DFT results

| crystal | space group | case | theory | remark | highest phonon wavenumber at q = 0 (without LO–TO splitting) [cm^-1] |
|---|---|---|---|---|---|
| rhombohedral GaAlNP | R3m | at 4 GPa | r²SCAN | without LO-TO splitting | 705 |
| rhombohedral HgCd₄SeTe₄ | R3m | +0.75% biaxial strain parallel to (0001) | r²SCAN | without LO-TO splitting | 180 |
| monoclinic PbZn₄Te₂Se₃ | Cm | keeping the PbCd₄Te₂Se₃ lattice | GGA-PBEsol | without LO-TO splitting | 185 |
| tetragonal VTl₂F₄ | I4/mmm | +2.4% (001) biaxial strain, out-of-plane dimension fixed | GGA-PBEsol | without LO-TO splitting | 399 |